Calculated properties

Compound  Symmetry  Theory  Permittivity at 633 nm (ε1)  Permittivity at 633 nm (ε2)
tetragonal Pd15In4Bi  #123  r2SCAN meta-GGA  -8.2  28
cubic BaSr3Zn  #221  r2SCAN meta-GGA  -5.6  6.5
monoclinic La4Sb2AsSe  #10  r2SCAN+rVV10  8.6  7.8
hexagonal NiCuSi  #194  r2SCAN meta-GGA  0.41  15
Ta3W  Pm-3n  r2SCAN meta-GGA  0.77  26
monoclinic Y3ScP4  #13  r2SCAN meta-GGA  8.2  11
hexagonal ScZrRh6  #194  r2SCAN meta-GGA  -9.7  23
tetragonal SrAuZn2Sn  #107  r2SCAN meta-GGA  1.3  23
orthorhombic RhCuAuIn  #47  r2SCAN meta-GGA  -0.86  15
tetragonal ZrIrPdGa  #119  r2SCAN meta-GGA  9.1  28
orthorhombic Sc4PtGe3  #25  r2SCAN meta-GGA  -0.27  18
tetragonal La3Mg  #139  r2SCAN meta-GGA  -17  20
LaEuCoH6  F-43m  r2SCAN meta-GGA  5.9  5.8
monoclinic Mg5Rh  #12  r2SCAN meta-GGA  -7.8  19
tetragonal Cu2AsSe4  #111  r2SCAN meta-GGA  4.2  5.9
tetragonal Sr2LaZn  #99  r2SCAN meta-GGA  -7.5  12
monoclinic Ca2Mg3Pt2Ga  #8  r2SCAN meta-GGA  -9.6  11
orthorhombic YIrCu  #74  r2SCAN meta-GGA  -0.95  28
tetragonal GaHfS  #129  r2SCAN meta-GGA  5.8  10
tetragonal Sr2MgAu3Sb4  #115  r2SCAN+rVV10  10  15
cubic Sr6Ag16N  #229  r2SCAN meta-GGA  -11  11
BaAgAl2Sn  I4mm  r2SCAN meta-GGA  8.3  29
Ag4Au8Ga  Pmm2  r2SCAN meta-GGA  -18  5.7
orthorhombic ordered Hf0.5Zr0.5Al  #38  r2SCAN meta-GGA  2.5  17
orthorhombic Sr3Pd4Sb4  #47  r2SCAN+rVV10  1.7  11
tetragonal Mg5Pt4In  #123  r2SCAN meta-GGA  -16  18
trigonal CaLaNi2As2  #164  r2SCAN meta-GGA  3.9  13
Ba2AuTe3  Cmcm  r2SCAN+rVV10  5.7  1.4
Ti2Ta2Pt  I4/mmm  r2SCAN meta-GGA  -11  24
rhombohedral Ca3PdAu8  #160  r2SCAN meta-GGA  -7.0  9.9
Ba3Zn2Ge3  Cmcm  r2SCAN meta-GGA  12  25
Ti2Cu  I4/mmm  r2SCAN meta-GGA  -2.2  30